{"compound": "free-standing (011) slab of polar orthorhombic (Pca21) ZrO2 with 4 cation layers", "system": "P along c, adsorption of 1 OH⁻ on the P+ surface and 1 H⁺ on the P− surface per 38 Å²", "method": "r2SCAN+rVV10", "remark": "not checked against measurements", "surface energy (mean of both faces, relative to the crystal and free H2O at 0 K) [J/m²]": 1.24, "energy relative to the bulk monoclinic (P21/c) phase and free H2O at 0 K [meV per cation]": 763.6, "energy of the crystal that it was cut from relative to the bulk monoclinic (P21/c) phase [meV per cation]": 34.8}
{"compound": "unsupported (010) nanosheet comprising 12 cationic layers of m-HfO2 (P21/c)", "system": "uncovered surfaces", "method": "r2SCAN on r2SCAN+rVV10 geometries", "remark": "not checked against measurements", "surface energy (mean of both faces) [J/m²]": 1.59, "energy relative to the bulk monoclinic (P21/c) phase [meV per cation]": 217.4, "magnitude of the difference between its faces' vacuum levels [eV]": 0.00}
{"compound": "isolated slab with 4 metal-atom layers built from bulk non-polar Pbcn Hf0.5Zr0.5O2 in the (110) orientation", "system": "bare slab with cations ordered in alternating Hf and Zr planes, Miller indices for a 5.0 × 5.7 × 5.2 Å cell", "method": "r2SCAN on r2SCAN+rVV10 geometries", "remark": "not checked against measurements", "surface energy (mean of both faces) [J/m²]": 1.55, "energy relative to the bulk monoclinic (P21/c) phase [meV per cation]": 581.5, "energy of the crystal that it was cut from relative to the bulk monoclinic (P21/c) phase [meV per cation]": 107.5, "magnitude of the difference between its faces' vacuum levels [eV]": 0.00}